First-principles data

We ran HSE06 hybrid DFT on a two-dimensional crystal of In4S5Br (two solute atoms near each other) (remark: doubtful) and found that its ionization energy is 5.54 eV. When Pb3Sn2Se5(11-20) surface [R-3m, #166] (slab thickness = 4.3 Å) is calculated with MVS, the ionization energy is 5.03 eV. When CuInS2(11-20) surface [R3m, #160] (slab thickness = 5.8 Å) is calculated with HSE06 hybrid DFT, the ionization energy is 5.40 eV. In experiments on CuInS2 (I-42d), the ionisation energy is 5.05 eV. When Cd2OSe(100) surface [Pnma, #62] (slab thickness = 9.0 Å) is calculated with HSE06 hybrid DFT, the ionization energy is 5.18 eV. When Bi substituting for La in a sheet of LaFI2 (1 in 9) is calculated with optB88-vdW, the ionization energy is 6.48 eV. When BiIn3Se6(010) surface [P21/m, #11] (slab thickness = 4.1 Å) is calculated with DFT-LDA, the ionization energy is 5.61 eV. We ran DFT (PBEsol) on the (010) surface of Bi3AsTe3 [P21/m] (8.6 Å film) and found that its ionization energy is 4.67 eV. We ran PBEsol+D3(BJ) on MgZn3O4(100) surface [I4/mmm, #139] (slab thickness = 10.6 Å) and found that its ionization energy is 4.87 eV.